First-principles data

With r²SCAN with HSE06 band edges, we obtain for a Na-on-Mg antisite defect (Na_Mg) in hexagonal Na6MgS4 (space group P6_3mc, no. 186) a luminescence band width at room temperature for capture of an electron by the defect with charge 0 of 0.47 eV.
With DFT (r2SCAN), we obtain for the random-alloy phase of SrScTbS4 (space group Pnma, no. 62) a cell volume per atom of 23 Å³/atom.